Simulation summary

the gas-phase ion-pair formation e⁻ + Ga(MeCp)Me2 → Ga(MeCp)Me⁺ + CH3⁻ + e⁻ by r2SCAN-D4//ωB97X-D3(BJ) (remark: not checked against measurements) => thermochemical threshold energy at 0 K 8.38 eV
non-crystalline SiO₂ with 4.1 surface OH groups per square nanometer, reaction O-H* + SiMe2(nOct)(NMe2) → O-SiMe2(nOct)* + HNMe2 (SiMe2(nOct)(NMe2) = (dimethylamino)dimethyl(octyl)silane), 2.90 nm² cell by optB88-vdW//r2SCAN+rVV10 (remark: not checked against measurements; one patch of a glass that a learned potential made; the slab has a lower form) => reaction energy (from the separated reactants to the separated products) -1.26 eV, reaction energy (from the separated reactants to the separated products, with the surface annealed) -1.40 eV
surface reaction CH₃NCH₂(ads) + O(ads) → CH₃NCH(ads) + OH(ads) on Cu(111) by optB88-vdW//rev-vdW-DF2 (remark: not checked against measurements) => reaction energy (each species adsorbed separately) -0.12 eV
amorphous InGaZnO4 of low density (5.24 g/cm³), O atom (bonded to 3 Ga; 3.61 Å from the defect) at interstitial H (charge -1; as a hydroxyl; nearest metals In at 2.6 Å, In at 2.6 Å, Ga at 2.7 Å, Ga at 2.8 Å and In at 2.8 Å) by HSE06 on r2SCAN geometries (remark: such values missed their lab check; a learned potential made the glass; metals trap two of the electrons, and in HSE06 such forms are almost never as stable as charge +1) => quadrupole coupling C_Q of ¹⁷O 4.73 MHz
organosilicate glass (SiCOH) with one methyl group to three Si (modelled as Si30C10O55H30), one H2 molecule, at one cell's bottleneck, in a ring of 11 Si and 11 O atoms, centred 1.76 Å from the nearest atom of the undisturbed glass, closest contact H to H 2.01 Å by rev-vdW-DF2 on r2SCAN+rVV10 geometries (remark: not checked against measurements; the glass is a bond-switching model) => barrier to permeation (highest point of the easiest path through the glass, relative to the free gas) 0.35 eV, barrier to diffusion (highest point of the easiest path through the glass, relative to the lowest site) 0.47 eV
amorphous indium gallium zinc oxide with an atomic ratio of In:Ga:Zn = 1:3:2, H atom (neighbours Zn at 1.65 Å (which has 3 O), In at 2.16 Å (4 O); nearest O at 2.81 and 2.87 Å) at an O vacancy holding one H (charge 0; as H on metal; the missing O was bonded to 1 In, 1 Ga and 1 Zn; nearest metals Zn at 1.9 Å, In at 2.2 Å, Ga at 2.9 Å, Zn at 3.3 Å and Zn at 3.7 Å) by HSE06 on r2SCAN geometries (remark: not checked against measurements; a learned potential made the glass; this form is never the stable one in HSE06) => isotropic ¹H hyperfine coupling 90 MHz, principal ¹H hyperfine value (smallest in size) 86.0 MHz, principal ¹H hyperfine value (middle in size) 87.0 MHz, principal ¹H hyperfine value (largest in size) 97.0 MHz
amorphous In-Ga-O with In:Ga = 1:1, O atom (neighbours Ga at 1.89 Å (which has 4 O), In at 2.05 Å (4 O), In at 2.10 Å (5 O); 2.53 Å from the defect) at an O vacancy (charge +2; the missing O was bonded to 3 In and 1 Ga; nearest metals In at 2.2 Å, Ga at 2.3 Å, In at 2.5 Å, In at 2.6 Å and Ga at 3.8 Å) by LAK with a full core hole on r2SCAN geometries (remark: such values missed their lab check; a learned potential made the glass) => shift of the onset of the O K-edge absorption (relative to the same atom without the defect) -0.06 eV, shift of the centroid of the O K-edge absorption (relative to the same atom without the defect) -0.33 eV
gas-phase ion-pair dissociation e⁻ + SnH(CF₃) → Sn(CF₃)⁺ + H⁻ + e⁻ by CCSD(T)//ωB97X-D3(BJ) (remark: not checked against measurements) => thermochemical threshold energy at 0 K 9.60 eV
isolated slab with 8 metal-atom layers built from bulk P42/nmc ZrO₂ in the (112) orientation, indexed on a 3.6 × 3.6 × 5.2 Å cell, with 1 × (O replaced by NH) on each face per 37 Å² cell by r2SCAN on r2SCAN+rVV10 geometries (remark: not checked against measurements; it may have no barrier to the lower form; sensitive to the arrangement of H; only metastable) => magnitude of the difference between its faces' vacuum levels 0.01 eV
Pca2₁ ZrO₂ with 6.25% Ti on the cation sites, (111) film at 0% biaxial strain, one quasi-random Zr30Ti2O64 cell, uniform polarization reversal with the polar and spacer layers swapping roles by DFT-r2SCAN (remark: the same calculation in r2SCAN+rVV10 missed its lab check; real films switch at far lower fields) => intrinsic coercive field from the path's steepest slope (forward) 9.0 MV/cm, intrinsic coercive field from the path's steepest slope (backward) 8.9 MV/cm
antipolar orthorhombic (Pbca) ZrO₂ co-doped with 3.12 cat.% Gd and 3.12 cat.% Nb, stress-free, one quasi-random Zr30GdNbO64 cell by r2SCAN+rVV10 => mean Bader charge of Gd 2.21 e, mean Bader charge of Zr 2.69 e, mean Bader charge of Nb 2.88 e, mean Bader charge of O -1.34 e
Si2N2O (Cmc21), O on N's site next to interstitial H, charge -1, spin 1/2, about C1 symmetry, nucleus: H with 1 Si at 1.47 Å, part of the defect, 2.75 Å from the atom with the most spin by PBEsol on HSE06 geometries (remark: this charge is never the stable one) => isotropic ¹H hyperfine coupling a 61.8 MHz, axial ¹H hyperfine coupling b (A∥ = a + 2b) 3.82 MHz, net spin on the atom (in its Voronoi cell) 0.084 electrons
amorphous TiO2 with 4.1 OH per nm², reaction [C6H6N]* + MoCl5 → Cl* + [C6H6N]MoCl4 at a full inhibitor layer of aniline (bound by aniline + OH* → C6H6N* + H2O; 2.7 per nm²), 1.46 nm² cell, gas at 10 Pa by transition-state theory on rev-vdW-DF2//r2SCAN+rVV10 (remark: not checked against measurements; from a constrained structure, not a true saddle; in the adsorbed product the ligand only bridges to the surface; one patch of a glass that a learned potential made; the products lie above the transition state; with estimated vibrations) => log10 of the reverse rate constant in s⁻¹ (400 °C) 11.7
4-atom Ir cluster on the Ru(0001) surface, unreacted with the surface by RPBE (remark: the same calculation in r2SCAN+rVV10 missed its lab check; a larger cell may hold a lower, longer shape) => energy of the heaped or upright form less the flat-lying form 0.89 eV
a-SiCN:H with 21 at.% H (modeled as Si₄₆N₃₂C₂₆H₂₈), reaction Si-N + H2O → Si-OH + H-N of one molecule with one Si-N bond, at one 1.81 Å bond picked as typical, with the attacked Si bonded to 3 N and 1 C, and the leaving N to 3 Si at angles of 113° and 121° to the bond by r2SCAN on r2SCAN+rVV10 geometries (remark: the same calculation in r2SCAN+rVV10 missed its lab check on reaction energies; the glass is a bond-switching model; other bonds change too; this glass's gap and easiest reactions may be those of defects) => reaction energy (from the free gas and the empty glass, negative if favourable) 1.20 eV
gas-phase reaction Ru(Me-amd)2(CO)2 → Ru(Me-amd)2(CO) + CO, Me-amd: N,N'-dimethylacetamidinato by a collision-limit estimate on PBE0-D3(BJ) (remark: not checked against measurements) => log10 of an upper bound on the high-pressure rate constant in s⁻¹ (200 °C) -2.0, log10 of an upper bound on the high-pressure rate constant in s⁻¹ (300 °C) 1.6, log10 of an upper bound on the high-pressure rate constant in s⁻¹ (400 °C) 4.1
a-SiN:H with 20 at.% H (Si₄₄N₆₂H₂₆ model), one triplet O2 molecule by transition-state theory on r2SCAN on r2SCAN+rVV10 geometries (remark: not checked against measurements; the glass is a bond-switching model; the search can miss sites where the gas takes an electron or reacts; for the intact gas, which may also react with the glass; may be too low, as a cell with no path isn't counted; uncertain by an order of magnitude or more; a real film may be far more permeable; in some cells the gas is partly an ion, which semilocal DFT favours, or some of the gas's spin passes to the glass) => log10 of the permeability in mol/(m s Pa) (dilute gas, 25 °C, median over 4 cells) -52.9, log10 of the permeability in mol/(m s Pa) (dilute gas, 200 °C, median over 4 cells) -39.1, log10 of the permeability in mol/(m s Pa) (dilute gas, 400 °C, median over 4 cells) -32.1
Al2Ti (Cmmm), stoichiometric crystal, with the a axis shorter than b by PBEsol + transition-state theory with r2SCAN vibrations (remark: the same calculation in r2SCAN missed its lab check on diffusion in compounds; a lower path may exist) => Arrhenius activation energy at 300 °C of the net-transport (not tracer) diffusivity of Al (along b) 3.33 eV, log10 of the net-transport (not tracer) diffusivity of Al in cm²/s at 100 °C (along b) -45.4, log10 of the net-transport (not tracer) diffusivity of Al in cm²/s at 300 °C (along b) -29.7, log10 of the net-transport (not tracer) diffusivity of Al in cm²/s at 400 °C (along b) -25.4
baddeleyite-type HfO₂, point defect Niᵢ, charge -1, spin 1/2, about C1 symmetry, nucleus: Hf with 7 O at 2.04 to 2.29 Å, 4.24 Å from the atom with the most spin by r2SCAN on HSE06 geometries (remark: this charge is never the stable one) => net spin on the atom (in its Voronoi cell) 0.028 electrons
the aqueous cleavage of the Ge-O bond of Ge(OH)3-OSiH3 (a cluster model of SiGe's oxide) by F⁻, 3 further explicit waters, etchant at 1 mol/L, associative path by r2SCAN-D4/SMD//B3LYP-D4 (remark: this method missed its lab check; the change with temperature is unreliable) => log10 of the Eyring rate per bond in s⁻¹ (80 °C, 1 mol/L of etchant) 5.0
clean (110) facet of Mo, reaction TaCl5 → TaCl4* + Cl* at a full inhibitor layer of (dimethylamino)trimethylsilane (bound by SiMe3(NMe2) → SiC5H14N* + ½ H2; 2.0 per nm²), less one molecule per cell,, 1.54 nm² cell, gas at 10 Pa by transition-state theory on optB88-vdW//r2SCAN+rVV10 (remark: not checked against measurements; with estimated vibrations) => log10 of the rate constant of the reaction from the adsorbed state in s⁻¹ (400 °C) 12.7
otherwise hydrogen-terminated Si(001) 2x1 surface, reaction Si2H6(g) → Si2H5* + H* (dissociative adsorption) at the two atoms of one dimer (bare Si and bare Si), 2.36 nm² cell by RPBE//r2SCAN+rVV10 (remark: r2SCAN+rVV10 missed its lab check on barriers) => activation barrier (from the adsorbed state) 0.17 eV, transition-state energy (relative to the separated reactants) 0.31 eV, reverse barrier 1.99 eV, overall barrier (largest rise from any state to a later one) 0.31 eV
amorphous HfSiO4, reaction Si-O + H2O → Si-OH + H-O of one molecule with one Si-O bond, at one 1.61 Å bond picked as typical, with the attacked Si bonded to 4 O, and the leaving O to 1 Si and 2 Hf at angles of 96° and 159° to the bond by r2SCAN+rVV10 (remark: a learned potential made the glass; other bonds change too; rough, as the saddle's unstable mode wasn't resolved; the attacked bond doesn't fully break) => zero-point correction to the transition-state energy (relative to the free gas and the empty glass) 0.11 eV
amorphous In-Zn oxide (In:Zn = 1:3), In atom (bonded to 6 O; 3.00 Å from the defect) at interstitial H (charge -1; as a hydroxyl; nearest metals In at 2.4 Å, Zn at 2.5 Å, Zn at 2.6 Å, Zn at 2.8 Å and Zn at 2.9 Å) by HSE06 on r2SCAN geometries (remark: such values missed their lab check, which had only other elements; a learned potential made the glass; it may ionize in a larger cell; metals trap two of the electrons, and in HSE06 such forms are almost never as stable as charge +1; includes a lasting rearrangement of the glass) => quadrupole coupling C_Q of ¹¹⁵In 180 MHz